First-principles data

We ran LAK on interstitial O in a stack of amorphous Al2O3 between Mo(110) electrodes with 6.2 more O per nm² (1.4 Å from the electrode's outer plane at interface 1, 8.9×10¹³ per cm²) (remark: one site in one model; the defect moves or rebonds away from this site; only its sign was checked against measurements) and found that its shift of the electron barrier (positive if the effective work function rises) is 0.32 eV.
When the gas-phase dissociative ionization e⁻ + CClBrI2 → CBrI2 + Cl⁺ + 2 e⁻ is calculated with PBE0-D3(BJ)//ωB97X-D3(BJ), the thermochemical threshold energy at 0 K is 15.72 eV.
We ran r2SCAN+rVV10 on the reaction O-H* + HfCp2Cl2 → O-Hf(C5H5)Cl2* + CpH (HfCp2Cl2 = dichlorobis(cyclopentadienyl)hafnium) on amorphous SiO2 with 4.1 OH per nm² (1.45 nm² cell) (remark: this method missed its lab check on barriers; a higher saddle may lie on the way; one patch of a glass that a learned potential made; the slab has a lower form) and found that its transition-state energy (relative to the separated reactants) is 0.07 eV.
We ran DFT-r2SCAN on Mg on B's site next to interstitial H in h-BN (P63/mmc) (at the measured lattice, charge 0, Cs symmetry, atom: the defect's H, with 1 N and 1 Mg as neighbours) and found that its on-site force constant (stiffest axis, with all other atoms held) is 39.1 eV/Å², its on-site force constant (middle axis, with all other atoms held) is 4.80 eV/Å², its on-site force constant (softest axis, with all other atoms held) is 4.07 eV/Å² and its harmonic zero-point energy with H less that with D is 96 meV.
We ran DD-r2SCAN on a vacancy of O in cubic Sc2O3 (Ia-3) (in its lowest form at each charge) (remark: not checked against measurements) and found that its lowest principal value of the elastic dipole (positive if it expands the crystal) (charge +2, Fermi level at the valence band top) is 1.0 eV, its middle principal value of the elastic dipole (positive if it expands the crystal) (charge +2, Fermi level at the valence band top) is 3.5 eV and its highest principal value of the elastic dipole (positive if it expands the crystal) (charge +2, Fermi level at the valence band top) is 6.2 eV.
We ran DFT-HSE06 on V_O in a-In-Ga-O (In:Ga = 3:1) (sample #2 (180 atoms), Fermi level at the CBM, relative to ½O2) (remark: a learned potential made the glass; not checked against measurements) and found that its lowest formation energy plus long-range migration barrier (charge +2) is 3.00 eV.
When an In atom (bonded to 5 O at 2.10 to 2.32 Å) in amorphous phase of In-Ga-Zn-O with 2:1:2 cation stoichiometry (defect-free quenched configuration #1) is calculated with DFT-r2SCAN (remark: such values missed their lab check, which had only other elements; a learned potential made the glass), the quadrupole coupling C_Q of ¹¹⁵In is 193 MHz and the field-gradient asymmetry η is 0.63.
When SiOH on the (111) surface of molybdenum is calculated with optB88-vdW//rev-vdW-DF2 (remark: the same calculation in rev-vdW-DF2 missed its lab check), the formation energy (against H2O(g), SiH4(g) and H2(g)) is -2.56 eV.
We ran r2SCAN on HSE06 geometries on calcium on the indium site in bixbyite diindium trioxide (Ia-3) (charge 0, spin 1/2, on the In site with 6 O at a mean 2.18 Å, about C1 symmetry, nucleus: In with 6 O at 2.13 to 2.20 Å, 2.16 Å from the atom with the most spin) (remark: a lower, rearranged state exists; the isotropic part lacks core polarization) and found that its isotropic ¹¹⁵In hyperfine coupling a is -141 MHz and its axial ¹¹⁵In hyperfine coupling b (A∥ = a + 2b) is -3.24 MHz.
We ran DFT-r2SCAN on Si3N4 (P63/m) (β-Si3N4-type structure, in compression along [2-1-10], other stresses relaxed) (remark: the structure may change to another form before the highest stress) and found that its volume change (at 14.5% compressive strain) is -7.2 %, its volume change (at 14.8% compressive strain) is -7.5 %, its volume change (at 15% compressive strain) is -7.4 %, its volume change (at 15.2% compressive strain) is -7.7 %, its volume change (at 15.5% compressive strain) is -7.8 % and its volume change (at 15.8% compressive strain) is -8.0 %.
We ran rev-vdW-DF2 on NiSi2 (nickel disilicide) (Fm-3m) and found that its shortest Ni-Si distance is 2.354 Å and its shortest Si-Si distance is 2.719 Å.
We ran rev-vdW-DF2 on Ta2P (Pnnm) (remark: not checked against measurements) and found that its formation energy (from solid Ta and black phosphorus) is -0.7 eV per atom.